Calculated properties

[r2SCAN+rVV10] adsorption system of H2O on hydroxylated ZrO2(001) (monoclinic phase), 7.5 bridging OH nm^-2, coverage 0.93 × 10¹⁴ cm⁻², molecular state: shortest bond from adsorbate O to surface Zr = 2.38 Å, shortest hydrogen bond (O-H···O, from the adsorbate's H to the acceptor) = 2.17 Å, largest change in O-H bond length on adsorption = 0.016 Å